A C atom (bonded to 3 H and C; 1.8 Å below the adsorbate-free surface's top heavy atom) of intact adsorbed Hf(MeCp)2Me(OMe) on dried amorphous SiO2, with strained, exposed Si and 1.4 free OH per nm² (coverage 0.69 per nm²) was studied in r²SCAN on r²SCAN+rVV10 geometries (remark: one small patch, and a learned potential made the glass; the surface is metastable, as it has a lower form), where its ground-state Bader charge of C equals 0.00 e, its final-state partial charge on C from Bader analysis, including the charge of the core hole equals -1.13 e and its gain in QTAIM electron population of the adsorbate due to the core hole (exaggerates the charge transfer) equals 0.06. A C atom (in C6H16HfN2; bonded to 3 H and C; C-C 1.52 Å) of the adsorbed product of the step O-H* + O-Hf(NEtMe)3* → (O)2Hf(NEtMe)2* + HNEtMe (earlier: Hf(NEtMe)4 binds at O-H and loses NEtMe as HNEtMe) on hydroxylated monoclinic HfO2(-111), with 2.3 terminal OH and 2.3 bridging OH per nm² (coverage 0.76 per nm²) was studied in r²SCAN on r²SCAN+rVV10 geometries (remark: the product may have lower forms), where its ground-state Bader charge of C equals -0.06 e, its final-state partial charge on C from Bader analysis, including the charge of the core hole equals -1.14 e and its gain in QTAIM electron population of the adsorbate due to the core hole (exaggerates the charge transfer) equals 0.13. A C atom (in C8H25MoN4; bonded to 3 H and N; one of 8 alike) of reacted Mo(NMe2)4 (turned into C8H25MoN4 (with H from the slab, on O)) on a-Al2O3 (7.2 OH/nm²) (coverage 0.90 per nm²) was studied in r²SCAN on r²SCAN+rVV10 geometries (remark: one small patch, and a learned potential made the glass; the surface is metastable, as it has a lower form; other products may be lower), where its ground-state Bader charge of C equals 0.39 e, its final-state partial charge on C from Bader analysis, including the charge of the core hole equals -0.80 e, its gain in QTAIM electron population of the adsorbate due to the core hole (exaggerates the charge transfer) equals 0.11 and its peak-to-peak variation of the initial-state carbon 1s shift among like atoms equals 0.69 eV. Within r²SCAN on r²SCAN+rVV10 geometries, a C atom (in C8H25MoN4; bonded to 3 H and N; one of 8 alike) of reacted Mo(NMe2)4 (turned into C8H25MoN4 (with H from the slab, on Ru)) on (0001) surface of ruthenium with every fcc hollow occupied by one hydrogen atom (coverage 0.99 per nm²) (remark: other products may be lower) is found to have a ground-state Bader charge of C of 0.31 e, a final-state partial charge on C from Bader analysis, including the charge of the core hole of -0.77 e, a gain in QTAIM electron population of the adsorbate due to the core hole (exaggerates the charge transfer) of 0.65 and a peak-to-peak variation of the initial-state carbon 1s shift among like atoms of 1.00 eV. Within r²SCAN on r²SCAN+rVV10 geometries, a C atom (bonded to 3 H and Si; one of 6 alike) of intact adsorbed SiMe3(NHSiMe3) on bare (100)-oriented silicon surface with asymmetric dimers in a primitive (2×2) pattern (coverage 0.85 per nm²) (remark: at best metastable, as a reacted form is lower) is found to have a ground-state Bader charge of C of -0.79 e, a final-state partial charge on C from Bader analysis, including the charge of the core hole of -1.44 e, a gain in QTAIM electron population of the adsorbate due to the core hole (exaggerates the charge transfer) of 0.12 and a peak-to-peak variation of the initial-state carbon 1s shift among like atoms of 0.25 eV. Within r²SCAN on r²SCAN+rVV10 geometries, a C atom (in C5O5W; bonded to O and W; one of 5 alike) of reacted W(CO)6 (split into C5O5W (on Mo and O) and CO (on Mo)) on 0.5 ML O(3-fold hollow)/Mo(110)-(2×1) (coverage 0.89 per nm²) (remark: other products may be lower) is found to have a ground-state Bader charge of C of 0.93 e, a final-state partial charge on C from Bader analysis, including the charge of the core hole of 0.28 e, a gain in QTAIM electron population of the adsorbate due to the core hole (exaggerates the charge transfer) of 0.86 and a peak-to-peak variation of the initial-state carbon 1s shift among like atoms of 0.56 eV.